DFT results

According to OFR2, VFeSb (No. 194) (remark: doubtful) has a volume of 14.4 A^3/atom.